Calculated properties

r2SCAN-D4//ωB97X-D3(BJ) predicts that the product complex of the gas-phase protolysis Rh(acac)3 + HCl → Rh(acac)2Cl + Hacac (singlet; Hacac: acetylacetone (enol), acac: acetylacetonate) (remark: not checked against measurements) has a ΔH(298 K) relative to separated reactants of -26.9 kJ/mol. PW6B95-D3(BJ)//ωB97X-D3(BJ) predicts that the pre-reaction adduct for gas-phase formation of Hf(OSiH<sub>3</sub>)Cl<sub>3</sub> and HCl from HfCl<sub>4</sub> and SiH<sub>3</sub>OH (singlet; second reactant: a molecular model of a lone silanol, in its smallest model; surface modeled: silica) (remark: not checked against measurements) has a ΔH(298 K) relative to separated reactants of -65.5 kJ/mol. PBE0-D3(BJ)//ωB97X-D3(BJ) gives the pre-reactive complex for gas-phase ligand exchange between NbCl<sub>5</sub> and AlH(CH<sub>3</sub>)<sub>2</sub> to form NbHCl<sub>4</sub> and Al(CH<sub>3</sub>)<sub>2</sub>Cl (multiplicity = 1) (remark: not checked against measurements) a ΔH(298 K) relative to separated reactants of -76.7 kJ/mol. PBE0-D3(BJ)//ωB97X-D3(BJ) gives the reactant complex of the gas-phase reaction Al(CH3CH(CH3)O)(CH3)2 + B(OH)(OSiH3)2 → Al(OB(OSiH3)2)(CH3)2 + CH3CH(CH3)OH (singlet; second reactant: a molecular model of boron's hydroxyl; surface modeled: silica) (remark: not checked against measurements) a ΔH(298 K) relative to separated reactants of -122.7 kJ/mol. PBE0-D3(BJ)//ωB97X-D3(BJ) gives the reactant complex of the gas-phase ligand exchange SnCl4 + Al(C2H5)3 → Sn(C2H5)Cl3 + Al(C2H5)2Cl (singlet) (remark: not checked against measurements) a ΔH(298 K) relative to separated reactants of -26.1 kJ/mol. PW6B95-D3(BJ)//ωB97X-D3(BJ) predicts that the product complex of the gas-phase reaction HN(CH3)2 + Si(O)(OSiH3)3 → CH3NHCH2 + Si(OH)(OSiH3)3 (doublet; second reactant: a molecular model of a non-bridging oxygen, which is an Si-O radical; surface modeled: silica) (remark: not checked against measurements) has a ΔH(298 K) relative to separated reactants of -161.2 kJ/mol. PW6B95-D3(BJ)//ωB97X-D3(BJ) gives the reactant complex of the gas-phase reaction HfCp2Cl2 + Si(O)(OSiH3)2 → Hf(OSiCl(OSiH3)2)Cp2Cl (singlet; second reactant: a molecular model of a silanone, which is an Si=O; surface modeled: silica) (remark: not checked against measurements) a ΔH(298 K) relative to separated reactants of -81.1 kJ/mol. PW6B95-D3(BJ)//ωB97X-D3(BJ) gives the reactant complex of the gas-phase oxidative addition Rh(C2H4)Cp + HI → RhH(C2H4)CpI (multiplicity = 1) (remark: not checked against measurements) a ΔH(298 K) relative to separated reactants of -71.0 kJ/mol. ωB97M-V//ωB97X-D3(BJ) gives the pre-reactive complex for gas-phase ligand exchange between NbBr<sub>5</sub> and Al(C<sub>2</sub>H<sub>5</sub>)<sub>3</sub> to form Nb(C<sub>2</sub>H<sub>5</sub>)Br<sub>4</sub> and Al(C<sub>2</sub>H<sub>5</sub>)<sub>2</sub>Br (multiplicity = 1) (remark: not checked against measurements) a ΔH(298 K) relative to separated reactants of -39.4 kJ/mol. ωB97M-V//ωB97X-D3(BJ) (ωB97X-V for some structures) predicts that the product complex of the gas-phase abstraction Ni(tmeda)Cl2 + OH → Ni(CH3N(CH3)CH2CHN(CH3)CH3)Cl2 + H2O (doublet; tmeda: tetramethylethylenediamine) (remark: not checked against measurements; spin-contaminated) has a ΔH(298 K) relative to separated reactants of -164.4 kJ/mol. r2SCAN-D4//ωB97X-D3(BJ) gives the initial complex formed between WOCl<sub>4</sub> and SiF<sub>2</sub> in the gas phase en route to the insertion product WO(SiClF<sub>2</sub>)Cl<sub>3</sub> (multiplicity = 1) (remark: not checked against measurements) a ΔH(298 K) relative to separated reactants of -34.6 kJ/mol. PBE0-D3(BJ)//ωB97X-D3(BJ) (ωB97X-V for some structures) predicts that the reactant complex of the gas-phase oxygen transfer Ru(C6H6) + N2O → RuO(C6H6) + N2 (multiplicity = 3) (remark: not checked against measurements) has a ΔH(298 K) relative to separated reactants of -66.3 kJ/mol. PW6B95-D3(BJ)//ωB97X-D3(BJ) gives the entrance-channel complex of Si(CH<sub>3</sub>)<sub>3</sub>(OCH<sub>3</sub>)(g) + Si(OH)<sub>2</sub>(OSiH<sub>3</sub>)<sub>2</sub>(g) → Si(CH<sub>3</sub>)<sub>3</sub>(OSi(OH)(OSiH<sub>3</sub>)<sub>2</sub>)(g) + CH<sub>3</sub>OH(g) (singlet; second reactant: a molecular model of a geminal silanol; surface modeled: silica) (remark: not checked against measurements) a ΔH(298 K) relative to separated reactants of -43.5 kJ/mol. ωB97M-V//ωB97X-D3(BJ) predicts that the reactant complex of the gas-phase protolysis MoH2Cp2 + HCl → MoH2CpCl + CpH (multiplicity = 1) (remark: not checked against measurements) has a ΔH(298 K) relative to separated reactants of -32.3 kJ/mol. ωB97M-V//ωB97X-D3(BJ) gives the product adduct in the gas-phase ligand-exchange reaction of AlH(CH<sub>3</sub>)<sub>2</sub> with Al(C<sub>2</sub>H<sub>5</sub>)<sub>3</sub> to give AlH(C<sub>2</sub>H<sub>5</sub>)(CH<sub>3</sub>) and Al(C<sub>2</sub>H<sub>5</sub>)<sub>2</sub>(CH<sub>3</sub>) (multiplicity = 1) (remark: not checked against measurements) a ΔH(298 K) relative to separated reactants of -115.0 kJ/mol. ωB97M-V//ωB97X-D3(BJ) gives the reactant complex for gas-phase abstraction from RhH(CO)<sub>4</sub> by OH to give Rh(CO)<sub>4</sub> and H<sub>2</sub>O (spin multiplicity 2) (remark: not checked against measurements) a ΔH(298 K) relative to separated reactants of -47.4 kJ/mol.